Computed values

| crystal | symmetry | system | method | remark | result |
|---|---|---|---|---|---|
| tetragonal Pd<sub>4</sub>Cu | #139 | (1 1 0) facet, film 5.8 angstroms in thickness | PBEsol | - | work function 5.16 eV |
| H4MnAs3NS6 | R3 | C substituting for N, 1 in 4 | r2SCAN+rVV10 | doubtful: it includes the strain energy of another functional's geometry | energy of substitution 2.07 eV |
| tetragonal cadmium germanium nitride | #122 | (1 1 0) facet, film 5.2 angstroms in thickness | PBEsol+D3(BJ) | - | ionization potential 5.50 eV |
| tetragonal SrCa<sub>2</sub>Al | #99 | (1 1 0) facet, film 8.2 angstroms in thickness | PBEsol | - | E<sub>surf</sub> 0.57 J/m^2 |
| Ga2Al4P3As3 | Pmm2 | neutral Al vacancy (site 2 of 4), 24-atom cell, from the pure elements | PBEsol | - | defect formation energy 4.33 eV |
| rhombohedral Ti<sub>3</sub>Ni<sub>4</sub> | #148 | Zr substitutional on Ni (ZrNi) (8-fold site), 6.25% Zr doping | HSE06 | - | N(E) within ~0.4 eV of E<sub>F</sub> 0.579 states/eV per atom |
| ScSe<sub>2</sub> | - | Y substitutional on Sc (YSc) in a sheet, on 1 of 12 sublattice sites | PBEsol | - | energy of substitution -0.30 eV |
| orthorhombic Ta<sub>2</sub>NbMoSe<sub>8</sub> | #44 | P substitutional on Se (PSe) (site 4 of 4), on 1 of 16 sublattice sites | r2SCAN+D3(BJ) | - | unit cell dimension a 3.423 Å; unit cell dimension b 25.69 Å; unit-cell parameter c 5.931 Å; average distance from the impurity site to the 3 nearest atoms 2.401 Å; relative variation of the volume per atom -0.159 % |